Calculated properties

When the reaction Ni(cyclo[CCHCHCHCH])(Cp)* → Ni(Cp)* + cyclo[CCHCHCHCH]* on Ni/Si-terminated NiSi(111) is calculated with harmonic transition-state theory on optB88-vdW//rev-vdW-DF2 (remark: the same calculation in rev-vdW-DF2 missed its lab check on barriers; the saddle has no imaginary mode on a rigid slab), the log10 of the forward rate constant in s⁻¹ (200 °C) is 12.3, the log10 of the forward rate constant in s⁻¹ (300 °C) is 12.4, the log10 of the forward rate constant in s⁻¹ (400 °C) is 12.4 and the log10 of the backward rate constant in s⁻¹ (300 °C, per site at unit coverages) is 8.8.
We ran LDA on the Ba₂ZrO₄ member of the Ruddlesden-Popper homologous series ((001) film at -2% biaxial strain, space group Cmce, the ideal Ruddlesden-Popper cell's axes a ≤ b) (remark: not checked against measurements) and found that its lattice constant a is 4.058 Å, its lattice constant b is 4.058 Å, its lattice constant c is 13.430 Å, its volume per formula unit is 110.60 Å³ and its mean bond angle at the anions that join octahedra is 172.9 degrees.
We ran LAK + Landauer transport on titanium at a Σ3 (112)[1-10] symmetrical tilt grain boundary in face-centered cubic copper (substituting for Cu, 6.39 solute atoms per nm²) (remark: the same calculation in r2SCAN missed its lab check on pure metals' clean boundaries; the solute changed the boundary's structure; may not be converged) and found that its specific resistance added to the clean boundary's is 0.445 fΩ m², its specific resistance is 0.554 fΩ m², its mean electron reflection probability is 38.4 % and its Landauer conductance per area is 0.6933 ×10¹⁵ S/m².
When a Ga atom (bonded to 4 O; 2.38 Å from the defect) at interstitial H (charge +1; as a hydroxyl; nearest metals Ga at 2.4 Å, Ga at 2.5 Å, Zn at 2.7 Å, Ga at 3.0 Å and Ga at 3.1 Å) in amorphous InGaZnO4 is calculated with r2SCAN (remark: such values missed their lab check; a learned potential made the glass; the sign means little, as η is near 1), the quadrupole coupling C_Q of ⁷¹Ga is 16.3 MHz and the field-gradient asymmetry η is 0.98.
We ran rev-vdW-DF2 on Ti(N(CH3)2)2(NH2)Cp adsorbed on N/Ti-terminated TiN(100) (remark: this method missed its lab check; some starts fell apart, so it may be short-lived) and found that its formation energy (against Ti(s), CH4(g), NH3(g) and H2(g)) is 5.28 eV.
When H adatom on a freestanding InSe monolayer is calculated with rev-vdW-DF2 (remark: the same atoms are lower as another defect; not checked against measurements), the binding energy of the free neutral atom to the sheet (positive if bound) is 0.89 eV.
We ran ωB97M-V//PBE0-D3(BJ) on the gas-phase reaction SbH2(NH2) → SbH + NH3 (remark: not checked against measurements) and found that its reaction enthalpy at 298 K is 65.4 kJ/mol, its Gibbs energy of reaction at 298 K and 1 bar is 30 kJ/mol, its Gibbs energy of reaction at 500 K and 1 bar is 5 kJ/mol and its Gibbs energy of reaction at 700 K and 1 bar is -18 kJ/mol.
When a Hf atom (bonded to 5 O at 2.05 to 2.20 Å and 1 W at 2.83 Å; 2.6 Å into the amorphous HfO2 from the electrode's outer plane) in a stack of W(110)/a-HfO₂/W(110) is calculated with PBEsol ΔSCF on r2SCAN geometries (remark: atoms' shifts narrowly missed their lab check; one small model of the interface; the stack has a lower, rebuilt form; a final state screened by an electron from the metal, up to 1 eV under the poorly screened one; the oxide's binding energies are probably too high), the difference of the Hf 4f binding energy from that of gaseous HfF4 (the solid's counted from the Fermi level, and the gas's from the vacuum level) is -9.34 eV.
We ran HSE06-D3(BJ)//r2SCAN+rVV10 on the reaction La* + Hacac(g) → La(acac)* + H* (on O) at a top La atom (originally bonded to 6 O) on bare hexagonal La2O3(0001) (1.20 nm² cell) (remark: not checked against measurements) and found that its reaction energy of the ligand's uptake is -2.06 eV.
We ran RPBE//rev-vdW-DF2 on loss of the CF₃C(O)CC(CF₃)O ligand from Rh(CF₃C(O)CC(CF₃)O)* to the Rh(211) surface, leaving Rh* (remark: this method puts whole depositions too far uphill) and found that its reaction energy (each species adsorbed separately) is 1.01 eV.
When O on Se's site in free-standing monolayer GaSe is calculated with HSE06 (remark: a lower bound, as the guest's own compounds aren't counted; not checked against measurements), the formation energy when neutral (Ga-rich, with O from O2 gas) is -2.47 eV and the formation energy when neutral (Se-rich, with O from O2 gas) is -1.05 eV.
We ran r2SCAN+rVV10 on the reaction O-H* + WF6 → O-WF5* + HF at a full inhibitor layer of bis(dimethylamino)dimethylsilane (bound by SiMe2(NMe2)2 + H* → SiC4H12N* + C2H7N; 1.8 per nm²), less one molecule per cell, on amorphous Al₂O₃ with 7.2×10¹⁴ OH/cm² (1.11 nm² cell) (remark: one patch of a glass that a learned potential made; the slab has a lower form) and found that its Bader charge of the reacting O atom at the transition state is -1.29 e, its Bader charge of the reacting H atom at the transition state is 0.68 e, its Bader charge of the reacting W atom at the transition state is 3.43 e and its Bader charge of the reacting F atom at the transition state is -0.70 e.